At the BEEF-vdW level, Hf$_{3}$Zr$_{3}$RuS in P1, #1 (remark: doubtful: it includes the strain energy of another functional's geometry) shows an energy of mixing from Zr6RuS and Hf6RuS in the P-1 structure of 8.640 meV/atom.